rev-vdW-DF2 predicts that a vacancy of Mo beside O on Se's site in free-standing monolayer 2H-MoSe2 (remark: not checked against measurements) has a formation energy when neutral (from O2 gas, bcc Mo and solid Se) of 3.81 eV.

r2SCAN+rVV10 gives Al on Sn's site in free-standing monolayer SnSe (puckered) (remark: a lower bound, as the guest's own compounds aren't counted; not checked against measurements) a formation energy in charge state 0, Sn-rich conditions, with Al in equilibrium with fcc Al of -0.09 eV and a formation energy in charge state 0, Se-rich conditions, with Al in equilibrium with fcc Al of -0.74 eV.

HSE predicts that an adatom of Sc on free-standing monolayer 2H-MoTe2 (remark: the same atoms are lower as another defect; not checked against measurements) has a neutral formation energy referenced to hcp Sc of 2.30 eV.

rev-vdW-DF2 gives Si_S point defect in suspended monolayer 1T-PtS2 (remark: the same atoms are lower as another defect; not checked against measurements) a formation energy when neutral (from diamond-structure Si and α-S) of 1.27 eV.

HSE gives Zn on B's site beside an adatom of H in free-standing monolayer h-BN (remark: depends on the cell's size; a lower bound, as the guest's own compounds aren't counted; not checked against measurements) a neutral formation energy E_form (B-rich, hcp Zn reference for Zn, gas-phase H2 reference for H) of 5.07 eV and a neutral formation energy E_form (N-rich, hcp Zn reference for Zn, gas-phase H2 reference for H) of 2.40 eV.

HSE predicts that Sc_S in free-standing monolayer 2H-WS2 (remark: a lower bound, as the guest's own compounds aren't counted; not checked against measurements) has a formation energy E_f of the neutral defect in the W-rich limit, relative to hcp Sc of 0.95 eV and a formation energy E_f of the neutral defect in the S-rich limit, relative to hcp Sc of 2.32 eV.

rev-vdW-DF2 predicts that the S_Se substitution with a neighbouring V_Se on the far side of free-standing 1L 2H-WSe2 (remark: not checked against measurements) has a formation energy of the neutral defect with α-S and solid Se as references of 2.10 eV.